DFT results

With BEEF-vdW, we obtain for Ag2CaSiSTe3 (Cm) a harmonic average of the effective mass of holes over crystal directions of 0.566 m0.
Calculations on Na3FrI4 (Cmmm) with r2SCAN+D3(BJ)-ATM (remark: doubtful) yield a harmonic average of the effective mass of holes over crystal directions of 1.008 m0.
Calculations on LiPbCl3 (Pm) with TASK yield a harmonic average of the effective mass of holes over crystal directions of 2.999 m0.
With r²SCAN, we obtain for SnCuYS3 (Ama2) a harmonic average of the effective mass of holes over crystal directions of 0.651 m0.
With rVV10, we obtain for Sn2Ge2STe3 (Pm) a harmonic average of the effective mass of holes over crystal directions of 0.433 m0, a Hill-averaged shear modulus GH of 10.88 GPa, a Hill-averaged Young's modulus of 28.48 GPa, a Γ-point frequency of the computational cell's topmost phonon branch of 235.6 cm^-1 and a νH of 0.308.
With LDA, we obtain for Al3PAsSb (Cm) a harmonic average of the effective mass of holes over crystal directions of 0.242 m0.
Calculations on YRa2PO6 (Fm-3m) with LDA (remark: doubtful) yield a harmonic average of the effective mass of holes over crystal directions of 2.248 m0.
With HSE06, we obtain for Ge4S2SeTe (C2/m) (remark: doubtful) a harmonic average of the effective mass of holes over crystal directions of 0.044 m0.
Calculations on InLaTe2 (R3m) with r²SCAN yield a harmonic average of the effective mass of holes over crystal directions of 0.263 m0.
Calculations on TlCs2Cl3 (Immm) with HSE06 (remark: doubtful) yield a harmonic average of the effective mass of holes over crystal directions of 1.449 m0.
With EV93, we obtain for Zn2Mg3Se5 (I-4m2) a harmonic average of the effective mass of holes over crystal directions of 0.510 m0.
With r²SCAN, we obtain for CdPb3Sn2Se4Te2 (C2) a harmonic average of the effective mass of holes over crystal directions of 0.139 m0 and a Γ-point frequency of the computational cell's topmost phonon branch of 143.3 cm^-1.